DFT results

NiGe3P4 [I-42m, no. 121]
functional: r2SCAN
average net Bader charge per Ni atom: 0.05 e
average net Bader charge per Ge atom: 0.68 e
average net Bader charge per P atom: -0.52 e

SrCo(SO4)2 [R-3, no. 148]
functional: r2SCAN+U
ratio of bulk to shear moduli (K/G): 1.70
compressional wave velocity: 5.50 km/s
shear sound velocity: 3.15 km/s
Debye-averaged speed of sound: 3.50 km/s
θD: 459 K
glass limit of κ_lat: 1.3 W/m·K